Calculated properties

| compound | symmetry | system | functional | remark | result |
|---|---|---|---|---|---|
| wurtzite GaN | - | substitutional Sc impurity at the Ga site complexed with a N interstitial, charge +2, spin 1/2, about Cs symmetry, nucleus: Sc with 6 N at 2.02 to 2.40 Å, part of the defect, 2.36 Å from the atom with the most spin | r²SCAN on HSE06 geometries | - | Voronoi atomic spin population ρ 0.024 electrons |
| protonolysis reaction TiF4(g) + CH3SH(g) → Ti(CH3S)F3(g) + HF(g) | - | - | ωB97X-D3(BJ) | - | Ti–F bond distance (reacting bond, first reactant) 1.74 angstrom; MBO(Ti–F) for the reacting bond in the first reactant 0.98; Hirshfeld charge q_Ti in reactant 1 0.84 e; reacting H-S bond distance in reactant 2 1.34 angstrom; H–S Mayer bond order in the second reactant (reacting bond) 0.98 |
| h-BN | P6_3/mmc | substitutional Mg impurity at the B site, at the measured lattice, charge +1, spin 1, about C3v symmetry, nucleus: N with 2 B at 1.43 Å and 1 Mg at 1.99 Å, with the most spin, mean of 3 alike | HSE06 | - | isotropic hyperfine parameter A_iso of ¹⁴N 23.9 MHz; axial part b of the ¹⁴N hyperfine interaction (A∥ = a_iso + 2b) 14.1 MHz; ¹⁴N NQCC 2.92 MHz; η 0.48; Voronoi atomic spin population ρ 0.544 electrons; s-orbital spin population in the atom's PAW sphere 0.024 electrons |
| Y/Mo co-doped orthorhombic Pbcn HfO2 with 12.5% Y and 6.25% Mo on the cation sites | - | zero stress, one Hf26Y4Mo2O64 special quasirandom structure (SQS) | r²SCAN+rVV10 | - | average QTAIM atomic charge of Y 2.26 e; average QTAIM atomic charge of Hf 2.73 e; average QTAIM atomic charge of Mo 2.88 e; average QTAIM atomic charge of O -1.34 e |
| 4-layer InSe stack with AbbA BaaB AccA CaaC stacking | - | site letters run upward through the stack, cations lowercase and anions uppercase | rev-vdW-DF2 | not checked against measurements; sensitive to the choice of valence shells | areal binding energy per interlayer interface 15.62 meV/Å^2 |
| atomic O coadsorbed with Cp on Ru(10-15) (Cp preadsorbed at 1.8 per nm²) | - | A = 1.69 nm² | RPBE//rev-vdW-DF2 | the same calculation in rev-vdW-DF2 missed its lab check on clean surfaces; the clean surface's cell may differ in width | weakening of adsorption relative to the clean surface (positive if weaker) -0.09 eV |
| Ta(CH3)3Cl2 + CH3 → Ta(CH3)3Cl + CH3Cl (abstraction, gas phase) | - | - | ωB97X-D3(BJ) | - | entropy of activation at 298 K with respect to the free reactants (doublet channel, 1 bar standard state) -122.3 J/(mol K); change in zero-point energy on going from the free reactants to the doublet transition state 12.5 kJ mol⁻¹ |
| β-Ga2O3 | C2/m | substitutional Cd impurity at the Ga site, charge 0, spin 1/2, on the Ga site with 6 O at a mean 2.00 Å, about C1 symmetry, nucleus: O with 3 Ga at 1.86 to 2.07 Å and 1 Cd at 2.21 Å, 4.35 Å from the atom with the most spin | DD-PBE0 on HSE06 geometries | - | isotropic part of the ¹⁷O hyperfine tensor -23.7 MHz; axial component of the ¹⁷O hyperfine tensor, (A∥ − A_iso)/2 -17.6 MHz; CQ(¹⁷O) -2.30 MHz; Voronoi atomic spin population ρ 0.103 electrons |
| Pt(CH3)3Cp adsorbed on Si-terminated PtSi(011) (axes b < a < c) precovered with 15.8 Si per nm² | - | 1.58 nm² cell | optB88-vdW//rev-vdW-DF2 | the same calculation in rev-vdW-DF2 missed its lab check on clean surfaces; the search may have missed a lower arrangement of the layer | formation energy (against Pt(CH3)3Cp(g)) -0.78 eV |
| α-Al2O3 | - | substitutional Cl impurity at the O site complexed with a substitutional Mg impurity at the Al site, charge 0, atom: Al with 5 O at 1.78 to 2.01 Å and 1 Cl at 2.12 Å, 2.1 Å from the defect | r²SCAN | - | ground-state partial charge on aluminum from Bader analysis 2.49 e; defect-induced change in the Bader charge on aluminum -0.02 e |
| amorphous In-Ga-Zn oxide (In:Ga:Zn = 1:4:1) | - | O atom (neighbours Ga at 1.84 Å (which has 4 O), Ga at 1.89 Å (5 O), Ga at 2.22 Å (5 O); 3.43 Å from the defect) at an O vacancy (charge 0; the missing O was bonded to 3 Ga; nearest metals Ga at 1.5 Å, Ga at 1.6 Å, Ga at 2.6 Å, Ga at 3.5 Å and Zn at 3.5 Å), 1 eV broadening, energy scale calibrated to ZnO's measured peak | r²SCAN with half a core hole | such values missed their lab check; a learned potential made the glass | O K-edge absorption threshold (taken at a cross-section of 0.25 Mb) 532.13 eV; normalized first moment of the O K-edge XAS spectrum over 528–548 eV 539.00 eV; oxygen K-edge absorption peak energy (1st of 3 peaks) 534.1 eV; hν at the 2nd of 3 O K-edge absorption maxima 538.5 eV; energy of the 3rd of 3 absorption maxima at the oxygen K edge 545.7 eV |
| rhombohedral LaAlO3 | - | substitutional Ca impurity at the La site, lowest-energy configuration for each charge state | DD-r²SCAN | not checked against measurements | transition level ε(1+/0) measured from the VBM 0.53 eV |
| aminated m-HfO2(001) (3.8 μ-NH2 nm⁻², 3.8 μ-OH nm⁻²) | - | surface Hf atom (bonded to 5 O and N, and to F of the adsorbate; 1.1 Å below the adsorbate-free surface's top heavy atom; one of 2 alike) beside reacted hexafluorobutadiene (split into C4F5 (on O) and F (on Hf)), at a coverage of 0.95/nm² | r²SCAN+rVV10 | the surface is metastable, as it has a lower form; other products may be lower | shortest Hf-O bond distance 1.98 angstrom; maximum Hf–O bond length 2.30 angstrom; d(Hf–N) 2.21 angstrom; length of the Hf-F bond to the adsorbed species 2.17 angstrom |
| bulk CoO | Fm-3m | etch reaction CoO(s) + 2 HCl(g) + PMe3(g) → CoCl2(PMe3)(g) + H2O(g) | r²SCAN+rVV10 | another spin state is close in energy | overall reaction energy per atom removed -0.80 eV |
| wurtzite AlN | P6_3mc | substitutional W impurity at the Al site, charge +1, spin 1, about C3v symmetry, nucleus: N with 4 Al at 1.86 to 1.90 Å, 4.23 Å from the atom with the most spin, mean of 6 alike | PBEsol on HSE06 geometries | - | isotropic hyperfine parameter A_iso of ¹⁴N 0.66 MHz; axial part b of the ¹⁴N hyperfine interaction (A∥ = a_iso + 2b) 0.11 MHz; ¹⁴N NQCC -0.08 MHz; Voronoi atomic spin population ρ 0.003 electrons |
| reactant complex of the gas-phase ligand exchange Mo(CH2CHCH2)Cp(CO)2 + Al(CH3)2Cl → MoCpCl(CO)2 + Al(CH2CHCH2)(CH3)2 | - | multiplicity = 1 | PW6B95-D3(BJ)//ωB97X-D3(BJ) | not checked against measurements | enthalpy change from the free reactants at 298 K -68.5 kJ mol⁻¹ |